Computed values

Q: What does PW91 give for TaNbVN3 in #156?
A: The DOS within ~0.2 eV of EF is 0.114 states/eV per atom.

Q: What does PBE give for In2PbGeO4 in P-3m1 (at 4 GPa)?
A: The DOS within ~0.2 eV of EF is 0.450 states/eV per atom.

Q: What does PBE give for PbZrNAs in #156 (pressure: 2 GPa)?
A: The DOS within ~0.2 eV of EF is 0.403 states/eV per atom and the average Fermi velocity is 7.158 10⁵ m/s.

Task: estimate the PBE result for ordered Si0.5Sn0.5 in #164.
Answer: DOS within ~0.2 eV of EF 0.305 states/eV per atom, GH 20.15 GPa, Young's modulus (Voigt–Reuss–Hill average) 53.24 GPa, C11 67.41 GPa, C12 38.43 GPa and C13 32.96 GPa

Q: What does WC give for diniobium carbide (Nb2C) in #164 (+0.5% (0001) biaxial strain)?
A: The DOS within ~0.2 eV of EF is 0.493 states/eV per atom.

Q: What does LDA give for CuGaOTe in #160 (pressure: 2 GPa)?
A: The DOS within ~0.2 eV of EF is 0.397 states/eV per atom.

Task: estimate the r²SCAN result for NiInSn in #216.
Answer: DOS within ~0.2 eV of EF 0.343 states/eV per atom and average Fermi velocity 10.01 10⁵ m/s

Task: estimate the PBEsol result for Si5C3Ge2 in #44 (+3% (001) biaxial strain, out-of-plane dimension fixed).
Answer: DOS within ~0.2 eV of EF 0.146 states/eV per atom, strain energy Es 21.93 meV atom⁻¹ and mean in-plane normal stress in the tension-positive convention 8.405 GPa

Task: estimate the GFN1-xTB (tight binding) result for SiC in R3m (at 3 GPa).
Answer: DOS within ~0.2 eV of EF 0.145 states/eV per atom

Q: What does MS2 give for TiVCu3In3 in P4mm?
A: The DOS within ~0.2 eV of EF is 0.711 states/eV per atom.

Task: estimate the WC result for MnFeNi6 in #123 (+2% (001) biaxial strain).
Answer: DOS within ~0.2 eV of EF 0.744 states/eV per atom, spin polarization near the Fermi level -39.61 % and maximum spin magnetic moment on a single atom 3.333 μ_B

Task: estimate the PBEsol result for Mn2Fe2N in Cmmm (-0.75% uniaxial strain along [001]).
Answer: DOS within ~0.2 eV of EF 1.192 states/eV per atom, spin polarization near the Fermi level 1.90 %, maximum spin magnetic moment on a single atom 1.806 μ_B, strain energy Es 0.322 meV atom⁻¹ and applied uniaxial stress (σ > 0 for tension) -1.416 GPa

Q: What does RPBE give for TaVF in #8 (+1% (001) biaxial strain)?
A: The DOS within ~0.2 eV of EF is 0.557 states/eV per atom and the average Fermi velocity is 3.565 10⁵ m/s.

Q: What does rSCAN give for CoPdGe2 in Pmn21?
A: The DOS within ~0.2 eV of EF is 0.339 states/eV per atom.

Task: estimate the PBEsol result for Ag3Cu3Sn2 in #6 (-1% (100) biaxial strain).
Answer: DOS within ~0.2 eV of EF 0.275 states/eV per atom, strain energy Es 1.371 meV atom⁻¹ and mean in-plane normal stress in the tension-positive convention -1.367 GPa

Q: What does PBEsol give for PtPdNi2Si4 in #6 (-2% (010) biaxial strain)?
A: The DOS within ~0.2 eV of EF is 0.308 states/eV per atom, the strain energy Es is 6.048 meV atom⁻¹ and the mean in-plane normal stress in the tension-positive convention is -3.704 GPa.